We ran DFT-LDA on rhombohedral ordered BaGa₀.₅Al₀.₅ (No. 160) (+4.5% equibiaxial strain in (0001)) and found that its electronic DOS in a window of about ±0.2 eV centered on the Fermi energy is 0.852 states/eV per atom, its elastic strain energy is 30.58 meV/atom and its average in-plane normal stress (+ tensile, − compressive) is 2.573 GPa.